Q: What does rev-vdW-DF2 give for solid C9H20BN (SMILES [BH3-][N+]12CCCCC1CCCC2) (molecular crystal, space group Pnma, 4 formula units per primitive cell) (remark: this method missed its lab check on differences between like compounds; probably too high, as the crystal has no thermal expansion or disorder)?
A: The ΔS_sub(298 K, 1 bar) is 194 J/(mol K).

Task: estimate the rev-vdW-DF2 result for solid Cr(tmeda)(BH4)2 (molecular crystal, space group C2/c, 2 formula units per primitive cell) (remark: this method missed its lab check on differences between like compounds; probably too high, as the crystal has no thermal expansion or disorder).
Answer: ΔS_sub(298 K, 1 bar) 209 J/(mol K)

Q: What does rev-vdW-DF2 give for solid Zr(C11H19O2)4 (C11H19O2 has SMILES CC(C)C(=O)C=C([O-])CC(C)(C)C) (molecular crystal, space group C2/c, 2 formula units per primitive cell, hypothetical packing copied from the Hf analogue) (remark: this method missed its lab check on differences between like compounds; probably too high, as the crystal has no thermal expansion or disorder; a very soft mode may overstate the entropy and pressure)?
A: The ΔS_sub(298 K, 1 bar) is 329 J/(mol K).

Q: What does rev-vdW-DF2 give for solid C6H17BClN (SMILES CC[N+]([BH2-]Cl)(CC)CC) (molecular crystal, space group P21, 2 formula units per primitive cell) (remark: this method missed its lab check on differences between like compounds; probably too high, as the crystal has no thermal expansion or disorder)?
A: The ΔS_sub(298 K, 1 bar) is 208 J/(mol K).

Q: What does rev-vdW-DF2 give for the sublimation Zn4(C5H9O2)4(Et)4(s) → Zn4(C5H9O2)4(Et)4(g) (C5H9O2 has SMILES [O-]CC1CCCO1) (molecular crystal, space group I41/a, 2 formula units per primitive cell) (remark: this method missed its lab check on differences between like compounds; probably too high, as the crystal has no thermal expansion or disorder)?
A: The ΔS_sub(298 K, 1 bar) is 288 J/(mol K).

Task: estimate the rev-vdW-DF2 result for solid Cu(C7H11N2)(C6H12) (C7H11N2 has SMILES CC([NH-])=CC1=NCCC1, C6H12 has SMILES C=CC(C)(C)C) (molecular crystal, space group P212121, 4 formula units per primitive cell) (remark: this method missed its lab check on differences between like compounds; probably too high, as the crystal has no thermal expansion or disorder).
Answer: ΔS_sub(298 K, 1 bar) 228 J/(mol K)